First-principles data

| Compound | Space group | Theory | K0 [GPa] |
|---|---|---|---|
| trigonal InSc3Al2N6 | P3m1 | PET-MAD-S 1.6 (machine-learned potential) | 160 |
| tetragonal Rb2Zr2O5 | P4/mmm | DFT-PBE | 83 |
| NbBGe2 | P3m1 | PET-OMat-S (machine-learned potential) | 85 |
| trigonal InGaAlP3 | P3m1 | PET-OMat-S (machine-learned potential) | 71 |